{"compound": "bare WC(0001), ending in W", "system": "aniline adsorbed, 0.88 nm² cell", "method": "r²SCAN+rVV10", "shortest distance from the molecule's C to the surface's W [Å]": 2.21, "shortest distance from the molecule's N to the surface's W [Å]": 2.29, "elongation of the molecule's most stretched C-C bond on adsorption [%]": 5, "net Bader charge of the adsorbed molecule [e]": -1.01}
{"compound": "clean (110) surface of tungsten", "system": "1,3-dimethylimidazol-2-ylidene adsorbed, 1.13 nm² periodic slab model", "method": "r²SCAN+rVV10", "shortest distance from the molecule's C to the surface's W [Å]": 2.11, "shortest distance from the molecule's N to the surface's W [Å]": 2.10, "elongation of the molecule's most stretched C-C bond on adsorption [%]": 8, "net Bader charge of the adsorbed molecule [e]": -1.21}